DFT results

Calculations on Al6PAs5 (C222) (-1.5% biaxial strain in the (001) plane) with DD-r2SCANH yield a calculated min. direct gap of 2.311 eV.
Calculations on Cd4S3Se (I4/mmm, #139) with AM05 yield a formation energy from the elements of -0.45 eV/atom.